Simulation summary

* cubic ZrO2 in #225: RPBE theoretical band gap 3.31 eV; vs experimental value: band gap 5.8 eV (cubic fluorite, indirect)
* AgInTe2 in #122, on the r2SCAN+rVV10 structure: CAM-B3LYP theoretical band gap 3.22 eV; vs experimental value: band gap 1.0 eV
* In4(P2S6)3 in #14, on the r2SCAN+rVV10 structure: B3LYP (remark: it relaxed far from the starting structure) theoretical band gap 2.81 eV
* CsCu2I3 in #63: HSE06+D3 theoretical band gap 3.33 eV